With B2GP-PLYP-D3(BJ)//ωB97X-D3(BJ), we obtain for gaseous MoO2Et (name: ethyldioxomolybdenum) (remark: not checked against measurements) a vertical ionization energy of 8.05 eV, an adiabatic ionization energy (AIE) of 7.99 eV, a vertical first electron affinity of 1.14 eV, an adiabatic electron affinity (rearranged anion) of 2.70 eV and a vertical detachment energy of the rearranged negative ion of 3.32 eV.

Calculations on gaseous Co(O2CH)2 (name: bis(formato)cobalt) with r²SCAN-D4//ωB97X-D3(BJ) (remark: not checked against measurements) yield a vertical ionization energy of 9.56 eV, an adiabatic ionization energy (AIE) of 8.78 eV, a vertical first electron affinity of 0.84 eV, an adiabatic electron affinity (rearranged anion) of 1.54 eV and a vertical detachment energy of the rearranged negative ion of 2.79 eV.

With PBE0-D3(BJ)//ωB97X-D3(BJ), we obtain for gaseous In(SH)3 (name: tris(sulfanyl)indium) (remark: not checked against measurements) a vertical ionization energy of 9.41 eV, an adiabatic ionization energy (AIE) of 9.02 eV, a vertical first electron affinity of 0.36 eV, an electron affinity (adiabatic) of 1.53 eV and a VDE (anion) of 2.52 eV.

With CCSD(T)//ωB97X-D3(BJ), we obtain for gaseous Hf(NMe2)(OH) (name: (dimethylamido)(hydroxo)hafnium) (remark: not checked against measurements) a vertical ionization energy of 6.52 eV, an adiabatic ionization energy (AIE) of 6.24 eV, an electron affinity (adiabatic) of 0.09 eV and a VDE (anion) of 0.27 eV.

Calculations on gaseous C6F6 (name: hexafluorobenzene) with ωB97M-V//ωB97X-D3(BJ) yield a vertical ionization energy of 10.06 eV, an adiabatic ionization energy (AIE) of 9.68 eV and an electron affinity (adiabatic) of 0.43 eV.

With PBE0-D3(BJ)//ωB97X-D3(BJ), we obtain for gaseous Cu(acac)(SMe2) (name: (acetylacetonato)(dimethyl sulfide)copper) (remark: not checked against measurements; the double hybrid and the other functionals disagree) a vertical ionization energy of 7.01 eV and an adiabatic ionization energy (AIE) of 6.50 eV.

Calculations on gaseous SiCl4 (name: silicon tetrachloride) with ωB97M-V//ωB97X-D3(BJ) yield a vertical ionization energy of 11.92 eV, an adiabatic ionization energy (AIE) of 11.38 eV and an electron affinity (adiabatic) of 0.66 eV.

Calculations on gaseous MoCl5(SMe2) (name: pentachloro(dimethyl sulfide)molybdenum) with ωB97M-V//ωB97X-D3(BJ) (remark: not checked against measurements; far from the other functionals) yield a vertical ionization energy of 8.98 eV, a vertical first electron affinity of 3.81 eV, an electron affinity (adiabatic) of 4.13 eV and a VDE (anion) of 4.28 eV.

Calculations on gaseous Ta(NtBu)(NH2) (name: amido(tert-butylimido)tantalum) with PBE0-D3(BJ)//ωB97X-D3(BJ) (remark: not checked against measurements) yield a vertical ionization energy of 6.27 eV, an adiabatic ionization energy (AIE) of 6.16 eV, a vertical first electron affinity of 0.50 eV, an electron affinity (adiabatic) of 0.70 eV and a VDE (anion) of 1.14 eV.

With r²SCAN-D4//ωB97X-D3(BJ), we obtain for gaseous HfCl3(NiPr2) (name: trichloro(diisopropylamido)hafnium) (remark: not checked against measurements) a vertical ionization energy of 8.41 eV, an adiabatic ionization energy (AIE) of 8.01 eV, an electron affinity (adiabatic) of 0.63 eV and a VDE (anion) of 1.61 eV.

With ωB97M-V//ωB97X-D3(BJ), we obtain for gaseous Ir(OMe)3 (name: trimethoxoiridium) (remark: not checked against measurements) a vertical ionization energy of 8.08 eV, an adiabatic ionization energy (AIE) of 7.79 eV, a vertical first electron affinity of 0.26 eV, an electron affinity (adiabatic) of 1.35 eV and a VDE (anion) of 2.21 eV.

With ωB97M-V//ωB97X-D3(BJ), we obtain for gaseous Ru(acac)(CO) (name: (acetylacetonato)(carbonyl)ruthenium) (remark: not checked against measurements) a vertical ionization energy of 7.53 eV and an adiabatic ionization energy (AIE) of 7.11 eV.

With CCSD(T)//ωB97X-D3(BJ), we obtain for gaseous HfH2Cl2 (name: dichlorodihydridohafnium) (remark: not checked against measurements) a vertical ionization energy of 11.26 eV, an AIE (cation rearranges) of 9.14 eV, a vertical first electron affinity of 0.62 eV, an electron affinity (adiabatic) of 0.86 eV and a VDE (anion) of 1.40 eV.

Calculations on gaseous SiEt(OMe) (name: ethyl(methoxo)silicon) with PBE0-D3(BJ)//ωB97X-D3(BJ) (remark: not checked against measurements) yield a vertical ionization energy of 8.01 eV, an adiabatic ionization energy (AIE) of 7.58 eV, an electron affinity (adiabatic) of 0.30 eV and a VDE (anion) of 0.47 eV.

Calculations on gaseous CF2=C=CF2 (name: tetrafluoroallene) with CCSD(T)//ωB97X-D3(BJ) yield a vertical ionization energy of 11.24 eV, an adiabatic ionization energy (AIE) of 10.22 eV and an electron affinity (adiabatic) of 0.51 eV.

With r²SCAN-D4//ωB97X-D3(BJ), we obtain for gaseous BrCl (name: bromine monochloride) (remark: not checked against measurements) a vertical ionization energy of 10.72 eV, an adiabatic ionization energy (AIE) of 10.67 eV, a vertical first electron affinity of 1.25 eV, an electron affinity (adiabatic) of 2.75 eV and a VDE (anion) of 3.97 eV.

Calculations on gaseous WO(NMe2) (name: (dimethylamido)oxotungsten) with B2GP-PLYP-D3(BJ)//ωB97X-D3(BJ) (remark: not checked against measurements; spin-contaminated) yield a vertical ionization energy of 7.79 eV.

With PBE0-D3(BJ)//ωB97X-D3(BJ), we obtain for gaseous CaI (name: calcium monoiodide) (remark: not checked against measurements) a vertical ionization energy of 5.97 eV, an adiabatic ionization energy (AIE) of 5.98 eV and an electron affinity (adiabatic) of 1.27 eV.

Calculations on gaseous RuBr (name: ruthenium monobromide) with r²SCAN-D4//ωB97X-D3(BJ) (remark: not checked against measurements; includes a large, rough spin-orbit shift) yield a vertical ionization energy of 8.04 eV, an adiabatic ionization energy (AIE) of 7.95 eV and an electron affinity (adiabatic) of 1.53 eV.

Calculations on gaseous CoCp(NH3) (name: ammine(cyclopentadienyl)cobalt) with ωB97M-V//ωB97X-D3(BJ) (remark: not checked against measurements) yield a vertical ionization energy of 5.74 eV and an adiabatic ionization energy (AIE) of 5.77 eV.

With PBE0-D3(BJ)//ωB97X-D3(BJ), we obtain for gaseous Si(GeH3)Cl3 (name: trichloro(germyl)silane) a vertical ionization energy of 10.28 eV.

Calculations on gaseous Ge(O)H (name: hydridooxogermanium) with ωB97M-V//ωB97X-D3(BJ) (remark: not checked against measurements; spin-contaminated) yield a vertical ionization energy of 9.84 eV.

With r²SCAN-D4//ωB97X-D3(BJ), we obtain for gaseous ZnEtPh (name: ethyl(phenyl)zinc) (remark: not checked against measurements) a vertical ionization energy of 8.38 eV and an adiabatic ionization energy (AIE) of 8.04 eV.

Calculations on gaseous Al(acac)3 (name: tris(acetylacetonato)aluminium) with B2GP-PLYP-D3(BJ)//ωB97X-D3(BJ) (remark: not checked against measurements) yield a vertical ionization energy of 8.21 eV, an adiabatic ionization energy (AIE) of 7.62 eV, an electron affinity (adiabatic) of -0.06 eV and a VDE (anion) of 0.34 eV.